Computed values

Within DFT-r2SCAN, Al4Co5Mo2Ni (space group I4/mmm, No. 139) is found to have a computed band gap Eg of 0.00 eV.